First-principles data

Fe₃Ni₂ (105) surface (I4/mmm)
functional: r2SCAN
electron work function: 4.9 eV

PtInGe (102) surface (P4/nmm)
functional: r2SCAN
electron work function: 4.6 eV

Sb₃Te₂ (01-15) surface (R-3m)
functional: r²SCAN+rVV10
electron work function: 4.6 eV

Fe2Co4GaSi (R-3m), (0001) surface
functional: r2SCAN
electron work function: 4.6 eV

LaMg₂P₂ (10-13) surface (P-3m1)
functional: PBEsol
electron work function: 3.2 eV

Ac3Zn2Si4 (C2/m), (40-1) surface
functional: r²SCAN+rVV10
electron work function: 3.4 eV

V₃Co (221) surface (Pm-3n), NSP calculation
functional: r2SCAN
electron work function: 3.9 eV

BaPdGa₆ (102) surface (P4/mmm)
functional: r2SCAN
electron work function: 3.9 eV